{"formula": "amorphous Ga2O3 (a-Ga2O3)", "case": "Ga atom (bonded to 4 O; 2.50 Å from the defect) at interstitial H (charge +1; as a hydroxyl; nearest metals Ga at 2.5 Å, Ga at 2.5 Å, Ga at 2.7 Å, Ga at 2.9 Å and Ga at 3.1 Å)", "xc": "r²SCAN", "remark": "not checked against measurements; a learned potential made the glass; without the cell's charged background, about 0.2 eV higher per unit of positive charge; with the core hole its sign may differ", "initial-state gallium 1s core-electron binding energy minus its mean value in the film without defects [eV]": 0.61, "Ga 1s binding energy shift in the initial-state approximation, relative to the same atom without the defect [eV]": 0.43}
{"formula": "amorphous oxide of In and Ga in the atomic ratio 1:5", "case": "Ga atom (bonded to 4 O; 2.72 Å from the defect) at interstitial H (charge +1; as a hydroxyl; nearest metals Ga at 2.3 Å, In at 2.6 Å, Ga at 2.7 Å, In at 2.9 Å and In at 2.9 Å)", "xc": "r²SCAN", "remark": "not checked against measurements; a learned potential made the glass; without the cell's charged background, about 0.2 eV higher per unit of positive charge; with the core hole its sign may differ", "initial-state gallium 1s core-electron binding energy minus its mean value in the film without defects [eV]": 0.46, "Ga 1s binding energy shift in the initial-state approximation, relative to the same atom without the defect [eV]": 0.10}